Calculated properties

compound & case & theory & remark & Si-F distance at the transition state (a bond that the reaction forms) [Å] & N-H distance at the transition state (a bond that the reaction forms) [Å] & fluorine–hydrogen separation in the transition state for the bond that breaks [Å] & lower bound for the imaginary wavenumber at the transition state [cm-1] \\
\hline
β-Si3N4(0001) with 6.0 OH and 6.0 NH per nm² & etch step (*N)2(*NH)SiF + HF(g) → (*N)2SiF2···*NH2 (HF adding across the Si-N back bond (to *NH)), 1.50 nm² cell & r2SCAN+rVV10 & the surface is metastable, as it has a lower form & 2.25 & 1.03 & 1.68 & 262 \\